First-principles data

W3MoTe8 [P-6m2], +3% biaxial strain in the (0001) plane, other dimensions held; HSE06@PBE; theoretical minimum vertical band gap: 1.199 eV
Mo2SSe3, free-standing 2D crystal, in-plane ε_xx = ε_yy = -0.75%; PBE0@PBE; theoretical minimum vertical band gap: 2.764 eV
rocksalt zinc oxide [Fm-3m, No. 225], -0.5% (001) biaxial strain; WC; theoretical minimum vertical band gap: 2.241 eV [measured: unstrained ZnO (P63mc): band gap 3.2 eV (bulk)]
ScZnGaO4 [R3m, No. 160], with the lattice vectors of ScZnAlO4; PBEsol+U; theoretical minimum vertical band gap: 2.945 eV